pristine (010) facet of Pnma NiSi (smallest lattice constant b), O atom (bonded to Mo, and to Si of the surface; one of 2 alike) of intact adsorbed MoO2Cl2, areal coverage of 0.89 per square nanometer | r²SCAN ΔSCF on r²SCAN+rVV10 geometries (remark: its lab check passed, but had no case like this; the thin slab distorts; the surface is metastable, as it has a lower form) | O 1s binding energy (referenced to the Fermi level, calibrated to one measured line): 530.01 eV
SiH3I adsorbed on Si-terminated TaSi2(10-12) | r²SCAN+rVV10//rev-vdW-DF2 (remark: the same calculation in rev-vdW-DF2 missed its lab check) | adsorption energy, with more negative values meaning stronger binding: -0.43 eV | ΔE_f (vs. SiH4(g), HI(g), H2(g)): -1.12 eV